Simulation summary

* clean TaC(100) surface with an adsorbed Sb_6 cluster, adsorption only, no surface reaction: r2SCAN+rVV10 (remark: this method missed its lab check) total energy difference, heaped or upright configuration minus flat-lying configuration 0.68 eV
* 3-atom Sb cluster on TiN(111) capped by 1 ML O occupying the N sites of the following layer, adsorption only, no surface reaction: r2SCAN+rVV10 (remark: this method missed its lab check; an idealized termination) total energy difference, heaped or upright configuration minus flat-lying configuration 1.22 eV
* supported Fe_5 cluster on NH2- and NH-covered β-Si3N4(10-10) (4.5 and 4.5 per nm², respectively), adsorption only, no surface reaction: DFT-PBEsol (remark: the same calculation in r2SCAN+rVV10 missed its lab check; may include a change of the surface itself; the flat form isn't level) total energy difference, heaped or upright configuration minus flat-lying configuration -2.13 eV
* Zn_5 adsorbed on the (2×1) O/Mo(110) surface with 0.50 ML O in triply coordinated sites, adsorption only, no surface reaction: r2SCAN+rVV10 (remark: this method missed its lab check; a larger cell may hold a lower, longer shape; the flat form isn't level) total energy difference, heaped or upright configuration minus flat-lying configuration 0.25 eV
* clean RuAl(110) surface with an adsorbed Al_5 cluster, adsorption only, no surface reaction: DFT-PBEsol (remark: the same calculation in r2SCAN+rVV10 missed its lab check; a larger cell may hold a lower, longer shape) total energy difference, heaped or upright configuration minus flat-lying configuration 1.20 eV
* cluster of 4 Fe atoms on freestanding single-layer MoS2 with one S vacancy per 16 top-layer S sites, adsorption only, no surface reaction: r2SCAN+rVV10 in VASP (remark: this method missed its lab check; rests on an intact structure that is metastable against reacting with the surface; the flat form isn't level) total energy difference, heaped or upright configuration minus flat-lying configuration -0.34 eV
* adsorbed Zn5 cluster on an α-cristobalite SiO2(101) slab with areal densities of 2.4 nm⁻² for OSi(CH3)3 and 2.4 nm⁻² for OH, adsorption only, no surface reaction: DFT-PBEsol (remark: the same calculation in r2SCAN+rVV10 missed its lab check; an atom lies within the surface; the flat form may be barely stable, or a saddle; the flat form isn't level) total energy difference, heaped or upright configuration minus flat-lying configuration -0.64 eV
* clean TiC(100) surface with an adsorbed Zn_3 cluster, adsorption only, no surface reaction: RPBE (remark: the same calculation in r2SCAN+rVV10 missed its lab check) total energy difference, heaped or upright configuration minus flat-lying configuration 0.09 eV
* Bi_3 on single-layer MoSe2, adsorption only, no surface reaction: r2SCAN+rVV10 (remark: this method missed its lab check) total energy difference, heaped or upright configuration minus flat-lying configuration 1.03 eV
* a 4-atom Sn cluster on monolayer WS2, unreacted with the surface: HSE06+D3(BJ)//r2SCAN+rVV10 (remark: the same calculation in r2SCAN+rVV10 missed its lab check; the flat form isn't level) total energy difference, heaped or upright configuration minus flat-lying configuration 0.68 eV
* Au_6 on hydroxylated monoclinic HfO2(-111), terminal OH density 2.3 nm⁻², bridging OH density 2.3 nm⁻², adsorption only, no surface reaction: DFT-PBEsol (remark: the same calculation in r2SCAN+rVV10 missed its lab check; rests on an intact structure that is metastable against reacting with the surface; the flat form isn't level) total energy difference, heaped or upright configuration minus flat-lying configuration -0.02 eV
* 4-atom In cluster on CH3-terminated Si(111), with one CH3 per top-layer Si atom, adsorption only, no surface reaction: r2SCAN+rVV10 (remark: this method missed its lab check) total energy difference, heaped or upright configuration minus flat-lying configuration 0.26 eV